First-principles data

With DD-r2SCAN, we obtain for a substitutional rhodium impurity at the silicon site in β-Si<sub>3</sub>N<sub>4</sub> (spin-polarized, total moment 2 μB at charge state -1 and 3 μB at charge state -2) a mass-weighted displacement ΔQ between charge states -1 and -2 of 1.74 amu^½ Å and a largest atomic displacement between the -1 and -2 charge states of 0.16 angstrom.
With HISS, we obtain for an interstitial titanium atom in baddeleyite-type HfO<sub>2</sub> (spin-polarized, total moment 1 μB at charge state +3 and 0 μB at charge state +2) (remark: the spin is unsure; a lower electronic state was found) a mass-weighted displacement ΔQ between charge states +3 and +2 of 2.87 amu^½ Å and a largest atomic displacement between the +3 and +2 charge states of 0.17 angstrom.